Relaxed structures from a DFT study of a Si vacancy near the interface of SiO2 on the polar faces of 4H-SiC (model 4)

They can include metastable forms and reference structures, such as a clean host or a free molecule. Learned potentials proposed many of the starting structures, and made any amorphous part.

A periodic cell (C92H8O62Si117), relaxed in HSE06:
279
Lattice="11.0972 0 0 -0.4268 11.089 0 -0.2095 -0.4619 25.8273" pbc="T T T"
C 9.703 1.166 0.708
C 6.688 1.902 0.724
C 8.881 4.138 0.656
C 10.373 9.283 0.674
C 7.232 9.983 0.702
C 1.536 0.264 0.832
C 0.737 3.334 0.759
C 5.917 4.69 0.804
C 2.946 5.505 0.806
C 0.001 6.324 0.782
C 8.105 7.066 0.8
C 5.112 7.714 0.776
C 4.159 10.67 0.75
C 3.712 2.527 0.855
O 2.359 8.253 0.905
Si 6.359 0.135 1.315
Si 8.441 2.386 1.323
Si 9.066 10.498 1.314
Si 3.248 0.798 1.43
Si 0.299 1.558 1.395
Si 2.446 3.801 1.391
Si 10.598 4.596 1.361
Si 7.633 5.327 1.37
Si 4.65 5.987 1.354
Si 1.717 6.773 1.369
Si 9.837 7.584 1.359
Si 6.807 8.262 1.373
Si 3.809 8.883 1.389
Si 5.407 3.037 1.536
C 0.233 10.242 1.58
C 0.682 9.823 3.05
C 6.323 0.134 3.216
C 8.443 2.367 3.228
C 1.638 6.784 3.24
C 9.754 7.547 3.25
C 3.782 8.998 3.241
C 8.864 10.486 3.217
C 3.32 0.847 3.291
C 0.323 1.637 3.266
C 2.468 3.818 3.279
C 10.577 4.584 3.251
C 7.604 5.309 3.259
C 4.638 6.024 3.253
C 6.758 8.269 3.256
C 5.449 3.066 3.362
Si 2.013 8.553 3.763
Si 1.58 0.38 3.865
Si 9.722 1.116 3.86
Si 6.757 1.845 3.895
Si 3.731 2.577 3.922
Si 0.752 3.346 3.883
Si 8.881 4.079 3.878
Si 5.906 4.81 3.907
Si 2.913 5.551 3.873
Si -0.075 6.309 3.867
Si 8.046 7.041 3.871
Si 5.056 7.76 3.875
Si 10.152 9.284 3.853
Si 7.181 9.994 3.86
Si 4.195 10.72 3.875
C 2.036 8.535 5.694
C 10.163 9.26 5.747
C 1.616 0.376 5.754
C 9.725 1.119 5.757
C 6.757 1.846 5.779
C 3.752 2.584 5.79
C 0.762 3.337 5.765
C 8.883 4.07 5.765
C 5.905 4.81 5.78
C 2.911 5.553 5.753
C -0.079 6.296 5.752
C 8.032 7.032 5.759
C 5.045 7.771 5.755
C 7.174 9.993 5.755
C 4.198 10.723 5.758
Si 11.009 -0.108 6.385
Si 8.033 0.618 6.407
Si 5.047 1.354 6.404
Si 2.04 2.105 6.392
Si 10.158 2.838 6.401
Si 7.184 3.575 6.408
Si 4.191 4.318 6.388
Si 1.199 5.061 6.377
Si 9.312 5.797 6.385
Si 6.321 6.539 6.393
Si 3.324 7.292 6.353
Si 0.346 8.028 6.366
Si 8.456 8.761 6.379
Si 5.475 9.495 6.396
Si 2.479 10.238 6.369
C 11.018 -0.105 8.277
C 8.034 0.618 8.303
C 5.055 1.35 8.299
C 2.052 2.111 8.277
C 10.164 2.832 8.303
C 7.189 3.572 8.304
C 4.199 4.31 8.266
C 1.205 5.055 8.259
C 9.31 5.79 8.275
C 6.314 6.534 8.28
C 3.335 7.279 8.252
C 0.35 8.021 8.265
C 8.456 8.756 8.274
C 5.479 9.494 8.297
C 2.491 10.237 8.266
Si 1.638 0.388 8.883
Si 9.735 1.105 8.935
Si 6.76 1.849 8.934
Si 3.769 2.588 8.887
Si 0.775 3.343 8.911
Si 8.899 4.07 8.931
Si 5.898 4.802 8.903
Si 2.917 5.54 8.865
Si -0.073 6.282 8.874
Si 8.022 7.025 8.882
Si 5.037 7.771 8.905
Si 2.064 8.509 8.879
Si 10.164 9.26 8.883
Si 7.189 9.985 8.929
Si 4.194 10.715 8.927
C 2.926 5.52 10.735
C -0.064 6.276 10.749
C 1.65 0.398 10.754
C 9.734 1.098 10.841
C 6.767 1.849 10.832
C 3.779 2.58 10.758
C 0.779 3.347 10.808
C 8.909 4.071 10.836
C 5.897 4.791 10.789
C 8.021 7.018 10.752
C 5.04 7.769 10.804
C 2.07 8.5 10.759
C 10.172 9.261 10.762
C 7.195 9.984 10.832
C 4.199 10.709 10.836
Si 1.655 6.754 11.341
Si 9.747 7.518 11.314
Si 0.798 9.759 11.344
Si 3.356 0.884 11.424
Si 0.356 1.611 11.401
Si 5.457 3.063 11.435
Si 2.512 3.792 11.403
Si 7.599 5.294 11.409
Si 4.61 6.031 11.385
Si 6.761 8.255 11.419
Si 6.339 0.124 11.469
Si 8.473 2.351 11.483
Si 10.616 4.59 11.487
Si 3.747 8.98 11.473
Si 8.903 10.45 11.505
C 9.745 7.511 13.131
C 1.697 6.694 13.184
C 0.845 9.805 13.185
C 3.401 1.038 13.344
C 0.346 1.613 13.259
C 2.634 3.661 13.306
C 7.565 5.277 13.294
C 4.593 6.03 13.258
C 6.774 8.243 13.312
C 6.346 0.124 13.369
C 8.461 2.363 13.407
C 5.301 3.01 13.354
C 10.651 4.612 13.492
C 3.727 8.978 13.451
C 8.919 10.414 13.526
C 3.772 2.576 13.767
Si 8.098 7.015 13.815
Si 1.666 0.422 13.852
Si 5.809 4.774 13.88
Si 2.927 5.454 13.867
Si -0.001 6.483 13.916
Si 5.081 7.707 13.918
Si 1.896 8.426 13.91
Si 10.348 9.105 13.919
Si 9.777 1.107 13.986
Si 6.729 1.862 13.997
Si 0.858 3.283 13.953
Si 8.865 4.119 14.013
Si 7.138 9.939 14.038
Si 4.188 10.758 13.964
H 3.753 2.592 14.858
C 0.38 8.014 15.13
O 8.447 6.974 15.427
O 1.495 0.439 15.501
O 5.644 4.889 15.509
O 2.797 5.406 15.503
O 5.358 7.492 15.533
O 10.052 1.199 15.62
O 6.931 1.912 15.63
O 0.878 3.007 15.598
O 8.622 4.358 15.642
O 4.266 10.672 15.61
O 6.781 9.864 15.668
Si 0.464 1.524 16.158
H 0.379 8.067 16.211
Si 8.455 5.747 16.489
Si 5.595 6.194 16.487
Si 5.475 10.212 16.592
Si 2.892 5.439 17.112
Si 6.755 1.835 17.229
O 7.03 6.018 17.274
O 9.756 5.741 17.446
O 4.287 6.236 17.453
O 6.279 0.344 17.573
O 5.565 2.856 17.589
O 1.426 5.996 17.558
O 0.562 1.423 17.749
O 4.931 9.174 17.732
O 3.224 4.062 17.904
O 8.048 2.013 18.209
Si -0.03 6.184 18.263
O -0.289 7.759 18.557
Si 4.499 3.395 18.661
Si 0.276 0.84 19.221
O -0.558 10.347 19.166
Si 4.707 9.544 19.301
O 4.092 -0.323 19.537
O 3.815 2.221 19.49
O 0.01 5.29 19.64
Si 0.049 8.923 19.622
O 5.401 4.262 19.714
O 1.654 8.995 19.749
O 10.142 1.727 19.823
Si 8.519 1.931 19.772
O 6.132 9.784 19.989
O 1.659 0.882 20.075
O 4.107 8.271 20.107
Si 3.277 0.902 20.191
O 2.255 6.445 20.232
O 7.915 3.314 20.415
Si 2.611 7.988 20.576
O 7.943 0.713 20.689
Si 1.083 5.481 20.819
Si 6.45 3.86 20.891
O -0.422 8.416 21.088
Si 7.15 10.289 21.106
O 8.43 9.333 21.179
O 1.8 4.167 21.444
O 5.804 2.613 21.7
O 8.607 6.744 21.734
O 3.682 1.017 21.774
O 6.575 5.146 21.862
Si 9.307 8.195 21.905
O 0.482 6.226 22.142
O 2.333 8.186 22.17
Si 4.561 2.107 22.564
O 6.537 10.075 22.6
Si 7.525 6.094 22.753
Si 2.433 4.342 22.945
O 3.718 3.396 23.032
Si 1.574 7.047 23.046
O 2.736 5.911 23.315
O 6.676 7.39 23.379
O 9.45 8.287 23.531
Si 6.325 8.953 23.749
O 5.182 1.421 23.942
O 8.24 5.137 23.886
O 4.683 9.122 23.981
O 7.627 2.521 24.078
O 10.104 3.174 24.119
O 1.403 3.968 24.1
O -0.078 10.111 24.099
O 1.095 1.445 24.241
O 2.453 10.636 24.174
O 0.79 7.664 24.309
Si 8.648 3.698 24.598
Si -0.509 8.654 24.653
Si 1.402 -0.024 24.821
Si 0.465 2.847 24.758
Si 3.797 10.133 24.81
Si 6.262 2.239 24.905
O 7.069 9.493 25.069
O 5.709 3.788 25.231
H 9.474 0.732 25.44
H 2.726 5.061 25.544
H -0.223 5.84 25.515
H 7.87 6.599 25.536
H 4.869 7.217 25.509
H 3.558 2.117 25.591

A periodic cell (C92H8O62Si117, charge -1, net moment 1 μB), relaxed in HSE06:
279
Lattice="11.0972 0 0 -0.4268 11.089 0 -0.2095 -0.4619 25.8273" pbc="T T T"
C 6.704 1.912 0.711
C 8.9 4.157 0.677
C 10.381 9.325 0.732
C 7.18 9.968 0.685
C 9.711 1.146 0.752
C 0.747 3.341 0.763
C 5.933 4.69 0.826
C 2.942 5.495 0.831
C 0.033 6.351 0.839
C 8.094 7.081 0.822
C 5.073 7.675 0.772
C 4.173 10.672 0.792
C 1.532 0.231 0.857
C 3.716 2.522 0.86
Si 3.558 8.759 1.183
Si 6.29 0.134 1.284
Si 8.435 2.397 1.324
Si 8.914 10.484 1.3
Si 3.308 0.767 1.421
Si 0.315 1.61 1.391
Si 2.465 3.803 1.393
Si 10.616 4.623 1.381
Si 7.635 5.334 1.391
Si 4.645 5.972 1.359
Si 1.798 6.87 1.441
Si 9.834 7.576 1.389
Si 6.739 8.248 1.376
Si 5.415 3.029 1.526
C 0.481 10.035 1.5
C 0.701 9.791 3.039
C 6.323 0.128 3.212
C 8.44 2.363 3.234
C 3.735 8.967 3.202
C 8.865 10.48 3.209
C 3.321 0.844 3.295
C 0.323 1.622 3.268
C 2.467 3.805 3.288
C 10.576 4.571 3.27
C 7.601 5.305 3.279
C 4.629 6.007 3.264
C 1.627 6.756 3.32
C 9.745 7.533 3.273
C 6.739 8.265 3.262
C 5.45 3.058 3.362
Si 1.601 0.371 3.849
Si 5.014 7.763 3.844
Si 2.034 8.517 3.787
Si 10.15 9.266 3.84
Si 4.182 10.679 3.833
Si 9.716 1.116 3.859
Si 6.749 1.83 3.89
Si 3.734 2.564 3.92
Si 0.756 3.338 3.888
Si 8.877 4.073 3.885
Si 5.898 4.801 3.909
Si 2.91 5.535 3.89
Si -0.077 6.292 3.891
Si 8.027 7.039 3.878
Si 7.163 9.989 3.851
C 1.613 0.365 5.747
C 5.034 7.764 5.75
C 2.026 8.529 5.719
C 10.163 9.258 5.74
C 4.193 10.711 5.746
C 9.722 1.112 5.758
C 6.753 1.839 5.781
C 3.752 2.577 5.795
C 0.759 3.328 5.772
C 8.878 4.063 5.775
C 5.901 4.801 5.788
C 2.911 5.539 5.774
C -0.091 6.287 5.777
C 8.023 7.028 5.769
C 7.172 9.988 5.753
Si 11.008 -0.114 6.38
Si 8.027 0.612 6.403
Si 5.043 1.339 6.394
Si 2.04 2.095 6.387
Si 10.155 2.832 6.402
Si 7.178 3.567 6.409
Si 4.189 4.308 6.395
Si 1.196 5.053 6.384
Si 9.301 5.791 6.393
Si 6.309 6.536 6.388
Si 3.321 7.284 6.356
Si 0.34 8.022 6.372
Si 8.451 8.758 6.374
Si 5.466 9.486 6.383
Si 2.481 10.231 6.367
C 11.016 -0.109 8.277
C 8.031 0.614 8.304
C 5.052 1.344 8.298
C 2.049 2.106 8.278
C 10.161 2.828 8.308
C 7.185 3.567 8.31
C 4.197 4.303 8.275
C 1.2 5.05 8.268
C 9.302 5.786 8.285
C 6.308 6.53 8.283
C 3.331 7.275 8.259
C 0.343 8.018 8.274
C 8.453 8.754 8.274
C 5.476 9.49 8.294
C 2.488 10.235 8.27
Si 1.636 0.384 8.881
Si 9.731 1.101 8.933
Si 6.755 1.844 8.933
Si 3.767 2.582 8.886
Si 0.772 3.338 8.911
Si 8.893 4.066 8.932
Si 5.895 4.799 8.903
Si 2.914 5.536 8.867
Si -0.079 6.278 8.876
Si 8.015 7.022 8.881
Si 5.033 7.769 8.903
Si 2.06 8.508 8.878
Si 10.159 9.258 8.883
Si 7.184 9.982 8.924
Si 4.191 10.711 8.924
C 2.923 5.519 10.739
C 1.647 0.397 10.755
C 9.73 1.097 10.843
C 6.763 1.848 10.836
C 3.776 2.578 10.761
C 0.776 3.345 10.811
C 8.905 4.07 10.839
C 5.894 4.792 10.792
C -0.069 6.275 10.752
C 8.016 7.019 10.754
C 5.037 7.769 10.806
C 2.065 8.5 10.761
C 10.166 9.262 10.765
C 7.191 9.985 10.832
C 4.196 10.707 10.838
Si 1.651 6.754 11.34
Si 9.743 7.518 11.313
Si 0.794 9.759 11.343
Si 3.353 0.883 11.424
Si 0.352 1.611 11.401
Si 5.454 3.064 11.435
Si 2.51 3.792 11.403
Si 7.596 5.294 11.41
Si 4.608 6.032 11.386
Si 6.757 8.257 11.419
Si 6.335 0.123 11.47
Si 8.469 2.351 11.484
Si 10.612 4.589 11.487
Si 3.743 8.981 11.472
Si 8.897 10.45 11.507
C 9.742 7.514 13.13
C 1.693 6.697 13.183
C 0.84 9.807 13.184
C 3.398 1.04 13.345
C 0.342 1.615 13.259
C 2.631 3.665 13.309
C 7.563 5.28 13.296
C 4.591 6.034 13.259
C 6.77 8.249 13.313
C 6.34 0.126 13.373
C 8.459 2.366 13.409
C 5.298 3.015 13.355
C 10.649 4.615 13.493
C 3.723 8.98 13.452
C 8.913 10.416 13.533
Si 1.663 0.424 13.849
C 3.769 2.579 13.769
Si 8.094 7.021 13.812
Si 5.807 4.779 13.882
Si 2.925 5.461 13.867
Si -0.004 6.486 13.916
Si 5.079 7.713 13.918
Si 1.892 8.429 13.909
Si 10.344 9.108 13.92
Si 9.774 1.11 13.989
Si 6.725 1.866 13.995
Si 0.856 3.285 13.951
Si 8.864 4.124 14.017
Si 4.183 10.759 13.969
Si 7.13 9.943 14.05
H 3.75 2.594 14.86
C 0.375 8.018 15.13
O 8.443 6.991 15.424
O 1.494 0.439 15.497
O 5.647 4.904 15.511
O 2.799 5.431 15.502
O 5.361 7.505 15.532
O 10.053 1.204 15.622
O 6.929 1.921 15.624
O 0.879 3.01 15.595
O 8.631 4.375 15.647
O 4.252 10.667 15.614
O 6.763 9.868 15.68
Si 0.467 1.526 16.158
H 0.377 8.072 16.211
Si 8.466 5.768 16.49
Si 5.603 6.21 16.488
Si 5.456 10.217 16.611
Si 2.895 5.483 17.112
Si 6.748 1.851 17.223
O 7.039 6.034 17.273
O 9.774 5.784 17.434
O 1.438 6.063 17.55
O 4.296 6.269 17.451
O 6.261 0.365 17.568
O 5.563 2.882 17.569
O 0.578 1.425 17.743
O 4.905 9.196 17.766
O 3.226 4.102 17.891
O 8.05 2.026 18.185
Si -0.018 6.221 18.272
Si 4.505 3.436 18.647
O -0.297 7.783 18.61
Si 0.283 0.871 19.227
O -0.554 10.379 19.188
Si 4.661 9.588 19.336
O 4.04 -0.279 19.517
O 3.81 2.264 19.46
O 0.043 5.28 19.608
Si 8.532 1.973 19.749
O 5.422 4.318 19.671
Si 0.034 8.955 19.677
O 10.154 1.779 19.795
O 1.636 9.022 19.808
O 6.075 9.881 20.013
O 1.653 0.942 20.089
Si 3.272 0.963 20.197
O 4.075 8.334 20.183
O 2.26 6.474 20.254
O 7.952 3.38 20.352
O 7.975 0.754 20.669
Si 2.581 8.015 20.653
Si 6.482 3.906 20.845
Si 1.093 5.481 20.811
O -0.444 8.476 21.146
O 8.39 9.328 21.068
Si 7.147 10.339 21.101
O 1.806 4.166 21.43
O 5.861 2.612 21.581
O 3.698 1.102 21.759
O 6.597 5.17 21.841
O 8.616 6.778 21.759
Si 9.252 8.258 21.912
O 0.446 6.205 22.107
O 2.245 8.185 22.239
Si 4.632 2.178 22.516
O 6.627 10.135 22.616
Si 7.504 6.143 22.759
O 3.848 3.534 22.9
Si 2.477 4.341 22.918
Si 1.485 7.019 23.091
O 2.663 5.907 23.344
O 6.648 7.435 23.345
O 9.322 8.441 23.537
Si 6.279 9.009 23.741
O 5.253 1.566 23.881
O 8.212 5.198 23.91
O 4.694 9.205 23.92
O 7.692 2.564 24.096
O 10.151 3.342 24.129
O 1.551 3.811 24.094
O 0.034 10.021 24.078
O 2.951 -0.258 24.233
O 0.887 1.371 24.268
O 0.518 7.482 24.291
Si 8.665 3.77 24.618
Si 10.52 8.656 24.643
Si 1.445 -0.044 24.806
Si 0.467 2.845 24.756
Si 6.299 2.281 24.893
Si 3.53 9.735 24.91
O 7.079 9.468 25.07
O 5.758 3.83 25.247
O 2.688 8.436 25.385
H 9.512 0.692 25.482
H 4.885 7.132 25.506
H 3.579 2.08 25.595
H 2.705 5.096 25.571
H -0.171 5.88 25.573
H 7.859 6.603 25.559

A periodic cell (C92H8O62Si117, charge -2), relaxed in HSE06:
279
Lattice="11.0972 0 0 -0.4268 11.089 0 -0.2095 -0.4619 25.8273" pbc="T T T"
C 9.704 1.162 0.726
C 6.703 1.913 0.719
C 8.897 4.159 0.681
C 10.347 9.298 0.686
C 7.213 9.983 0.718
C 1.548 0.26 0.835
C 0.739 3.333 0.773
C 5.931 4.689 0.834
C 2.943 5.493 0.84
C 0.034 6.346 0.846
C 8.09 7.076 0.829
C 5.081 7.677 0.783
C 4.18 10.67 0.796
C 3.717 2.52 0.866
Si 3.56 8.759 1.184
Si 6.304 0.125 1.286
Si 8.441 2.391 1.323
Si 9.022 10.493 1.318
Si 3.297 0.758 1.412
Si 0.313 1.542 1.394
Si 2.454 3.794 1.393
Si 10.623 4.616 1.379
Si 7.634 5.335 1.392
Si 4.646 5.974 1.363
Si 1.798 6.871 1.444
Si 9.837 7.585 1.373
Si 6.753 8.264 1.383
Si 5.412 3.026 1.53
C 0.252 10.228 1.574
C 0.683 9.802 3.05
C 6.32 0.127 3.22
C 8.44 2.361 3.238
C 3.739 8.965 3.209
C 8.858 10.479 3.229
C 3.314 0.838 3.296
C 0.321 1.624 3.275
C 2.466 3.803 3.293
C 10.575 4.572 3.274
C 7.601 5.305 3.284
C 4.628 6.007 3.271
C 1.628 6.754 3.325
C 9.746 7.54 3.272
C 6.739 8.264 3.273
C 5.448 3.056 3.368
Si 5.014 7.764 3.844
Si 2.022 8.529 3.767
Si 10.151 9.278 3.85
Si 4.179 10.679 3.828
Si 1.586 0.365 3.851
Si 9.719 1.108 3.855
Si 6.749 1.827 3.888
Si 3.728 2.557 3.915
Si 0.753 3.333 3.882
Si 8.878 4.071 3.881
Si 5.897 4.8 3.908
Si 2.907 5.533 3.888
Si -0.079 6.296 3.883
Si 8.032 7.042 3.874
Si 7.165 9.99 3.852
C 2.025 8.529 5.723
C 1.611 0.367 5.76
C 9.72 1.112 5.766
C 6.752 1.839 5.786
C 3.75 2.575 5.798
C 0.758 3.329 5.777
C 8.877 4.062 5.779
C 5.899 4.8 5.792
C 2.91 5.539 5.779
C -0.093 6.288 5.779
C 8.023 7.027 5.774
C 5.032 7.763 5.756
C 10.156 9.254 5.758
C 7.167 9.986 5.764
C 4.19 10.71 5.751
Si 11.006 -0.115 6.38
Si 8.026 0.61 6.402
Si 5.04 1.337 6.392
Si 2.037 2.094 6.387
Si 10.154 2.83 6.4
Si 7.177 3.565 6.406
Si 4.187 4.307 6.392
Si 1.194 5.053 6.38
Si 9.301 5.791 6.39
Si 6.308 6.536 6.386
Si 3.316 7.286 6.353
Si 0.34 8.023 6.37
Si 8.448 8.757 6.377
Si 5.463 9.486 6.383
Si 2.477 10.23 6.365
C 11.014 -0.109 8.284
C 8.03 0.614 8.31
C 5.05 1.343 8.302
C 2.048 2.106 8.284
C 10.159 2.828 8.312
C 7.184 3.567 8.313
C 4.196 4.303 8.278
C 1.199 5.05 8.272
C 9.301 5.786 8.289
C 6.307 6.529 8.287
C 3.33 7.273 8.264
C 0.342 8.017 8.28
C 8.45 8.753 8.282
C 5.473 9.489 8.301
C 2.487 10.234 8.276
Si 1.634 0.384 8.88
Si 9.73 1.101 8.932
Si 6.754 1.844 8.931
Si 3.766 2.581 8.884
Si 0.771 3.338 8.909
Si 8.892 4.065 8.93
Si 5.894 4.798 8.901
Si 2.913 5.536 8.865
Si -0.08 6.278 8.874
Si 8.014 7.021 8.88
Si 5.031 7.768 8.902
Si 2.059 8.507 8.877
Si 10.157 9.257 8.883
Si 7.181 9.982 8.924
Si 4.189 10.71 8.922
C 2.922 5.518 10.742
C 1.646 0.397 10.76
C 9.729 1.096 10.847
C 6.762 1.848 10.839
C 3.775 2.578 10.764
C 0.775 3.345 10.814
C 8.904 4.069 10.843
C 5.893 4.791 10.795
C -0.069 6.274 10.756
C 8.015 7.018 10.758
C 5.036 7.769 10.81
C 2.065 8.499 10.766
C 10.166 9.261 10.769
C 7.189 9.985 10.838
C 4.195 10.707 10.842
Si 1.651 6.753 11.34
Si 9.743 7.517 11.314
Si 0.793 9.759 11.343
Si 3.352 0.883 11.424
Si 0.352 1.61 11.401
Si 5.453 3.063 11.435
Si 2.509 3.791 11.403
Si 7.596 5.293 11.409
Si 4.607 6.031 11.385
Si 6.756 8.256 11.42
Si 6.334 0.123 11.471
Si 8.469 2.35 11.483
Si 10.612 4.588 11.486
Si 3.743 8.98 11.472
Si 8.897 10.45 11.505
C 9.742 7.514 13.133
C 1.693 6.696 13.187
C 0.84 9.806 13.188
C 3.398 1.039 13.348
C 0.342 1.614 13.262
C 2.631 3.665 13.31
C 7.563 5.279 13.299
C 4.592 6.033 13.261
C 6.77 8.249 13.316
C 6.34 0.126 13.377
C 8.459 2.366 13.411
C 5.298 3.014 13.358
C 10.648 4.614 13.497
C 3.723 8.98 13.456
C 8.913 10.416 13.537
Si 1.663 0.424 13.85
C 3.769 2.579 13.772
Si 8.095 7.02 13.813
Si 5.807 4.779 13.882
Si 2.926 5.46 13.867
Si -0.004 6.485 13.917
Si 5.079 7.712 13.918
Si 1.892 8.429 13.911
Si 10.344 9.108 13.921
Si 9.774 1.11 13.99
Si 6.725 1.866 13.997
Si 0.856 3.285 13.951
Si 8.864 4.123 14.017
Si 4.183 10.758 13.97
Si 7.13 9.943 14.051
H 3.749 2.594 14.863
C 0.374 8.017 15.132
O 8.443 6.988 15.426
O 1.494 0.44 15.499
O 5.65 4.904 15.513
O 2.806 5.425 15.504
O 5.363 7.505 15.534
O 10.054 1.205 15.624
O 6.931 1.922 15.627
O 0.88 3.011 15.597
O 8.629 4.372 15.648
O 4.254 10.667 15.618
O 6.766 9.87 15.683
Si 0.468 1.528 16.159
H 0.375 8.072 16.213
Si 8.466 5.765 16.491
Si 5.604 6.21 16.488
Si 5.459 10.219 16.614
Si 2.898 5.48 17.113
Si 6.753 1.854 17.226
O 7.04 6.033 17.275
O 9.775 5.778 17.433
O 1.438 6.057 17.541
O 4.297 6.27 17.452
O 6.261 0.369 17.569
O 5.571 2.889 17.573
O 0.58 1.431 17.744
O 4.916 9.197 17.768
O 3.232 4.101 17.894
O 8.055 2.022 18.188
Si -0.015 6.216 18.269
O -0.295 7.781 18.593
Si 4.512 3.436 18.654
Si 0.287 0.869 19.227
O -0.544 10.377 19.173
Si 4.666 9.586 19.34
O 4.039 -0.285 19.512
O 3.814 2.256 19.452
O 0.049 5.275 19.602
O 5.425 4.318 19.678
Si 0.04 8.95 19.665
O 10.157 1.775 19.794
Si 8.534 1.968 19.757
O 1.643 9.01 19.788
O 6.072 9.888 20.024
O 1.658 0.94 20.085
Si 3.277 0.959 20.199
O 2.267 6.464 20.234
O 4.08 8.323 20.169
O 7.95 3.374 20.355
Si 2.585 8.005 20.641
O 7.981 0.748 20.673
Si 1.101 5.476 20.808
Si 6.482 3.906 20.859
O 8.395 9.319 21.046
O -0.44 8.471 21.127
Si 7.156 10.331 21.112
O 1.809 4.159 21.425
O 5.854 2.614 21.587
O 8.621 6.775 21.749
O 3.707 1.096 21.755
O 6.605 5.173 21.846
Si 9.259 8.255 21.905
O 0.456 6.209 22.092
O 2.253 8.179 22.221
Si 4.631 2.171 22.53
O 6.652 10.128 22.627
Si 7.52 6.143 22.769
O 3.832 3.518 22.908
Si 2.465 4.336 22.926
Si 1.493 7.02 23.087
O 2.673 5.905 23.324
O 6.665 7.434 23.352
O 9.336 8.446 23.517
Si 6.302 9.01 23.769
O 5.257 1.562 23.886
O 8.23 5.191 23.904
O 4.714 9.207 23.925
O 7.683 2.569 24.094
O 10.146 3.31 24.131
O 1.522 3.834 24.094
O 0.047 10.017 24.084
O 2.964 -0.275 24.21
O 0.93 1.381 24.246
O 0.525 7.481 24.274
Si 8.672 3.761 24.627
Si 10.522 8.653 24.654
Si 1.461 -0.043 24.81
Si 0.469 2.831 24.772
Si 6.299 2.281 24.907
Si 3.539 9.733 24.914
O 7.101 9.462 25.091
O 5.753 3.83 25.252
O 2.702 8.427 25.378
H 9.477 0.723 25.457
H 4.895 7.137 25.518
H 3.579 2.08 25.601
H 2.701 5.094 25.58
H -0.165 5.878 25.581
H 7.848 6.603 25.566
